First-principles data

Task: estimate the r2SCAN result for the coincidence interface of Al3Sc(111) with N-terminated wurtzite AlN(000-1) (matched at 4:13 surface cells, rotated by 13.9°, AlN strained by 3.2% and 3.2%) (remark: an idealized interface; a lower structure may exist).
Answer: shortest Al-Al distance across the interface 2.93 Å, closest Al-N contact distance between the two sides of the interface 1.93 Å, closest Sc-Al contact distance between the two sides of the interface 3.04 Å and closest Sc-N contact distance between the two sides of the interface 2.09 Å

Task: estimate the LAK + Boltzmann transport with a constant mean free path result for Sr₄In₂N (space group I4₁/amd, tetragonal) (r2SCAN structure) (remark: the same calculation in r2SCAN missed its lab check; so anisotropic that a polycrystal's value can lie far from the mean).
Answer: apparent carrier concentration from the magnitude of the mean Hall coefficient at 295 K 0.396 ×10²² cm⁻³ and μ_Hall/ℓ (T = 295 K, MFP ℓ in nm) 3.98 cm²/Vs

Task: estimate the RPBE//rev-vdW-DF2 result for the bond scission of adsorbed OOH that gives O₂* and H* on rhodium (111) (remark: a bond is so stretched that an adsorbate may be little more than its pieces; the barrier may be far too high, as the path may not begin at the reactant's lowest pose; only an estimate, as no saddle converged).
Answer: activation barrier relative to the adsorbed reactant 0.58 eV

Q: What does r2SCAN give for Si3Ge (P-4m2) with Ga on 12.5% of the Ge sites (1.5×10²¹ cm⁻³) (ordered alloy, periodic array of neutral dopants, at the undoped r2SCAN lattice, no spin-orbit coupling) (remark: the same calculation in HSE06 missed its lab check)?
A: The theoretical Δ(EC − EV) on doping for the host-like band edges is -0.063 eV.